Br6CsHgY [P312, No. 149], at 3 GPa by PBEsol => lowest zone-center optical phonon frequency (negative if imaginary) -30.85 cm^-1, mean electronic dielectric constant ε_∞ 3.974, isotropically averaged refractive index n(λ → ∞) 1.993, double refraction (n_e − n_o) -0.089
Ba2F8Si [C2/m, No. 12] by PBEsol+D3 => cell volume per atom 16.0 A^3/atom
Cu2GeSe2Te2Zn [Fmm2, No. 42], on the lattice of Cu2CdGeSe2Te2 by r²SCAN => ⟨d_NN⟩ 2.513 Å, average Zn-site bond length (4 nearest neighbors) 2.636 Å
CdHgMg2S2Se2 [Pmm2, No. 25] by PBEsol (remark: without LO-TO splitting) => maximum zone-center phonon frequency (no LO-TO splitting) 336 cm^-1
CdN2Si [R-3m, No. 166] by WC => DOS within ~0.2 eV of E_F 0.207 states/eV per atom, average band velocity magnitude at E_F 2.421 10⁵ m/s
C2GeSi [P-4m2, No. 115], +1.2% biaxial strain in the (001) plane by r²SCAN => lowest zone-center optical phonon frequency (negative if imaginary) 292.0 cm^-1, orientation-averaged phonon thermal conductivity at room temperature 212.8 W m-1 K-1, κ_lat ⊥ c at room temperature 232.8 W m-1 K-1, κ_L,c(300 K) 173.0 W m-1 K-1, average lattice thermal conductivity of the isotopically pure crystal at room temperature 313.1 W m-1 K-1
CaGaSrZn [Amm2, No. 38] by PBEsol => ΔE_f -0.30 eV atom⁻¹
CaPd2Zn2 [I4/mmm] by HSE12s (remark: without LO-TO splitting) => maximum zone-center phonon frequency (no LO-TO splitting) 181 cm^-1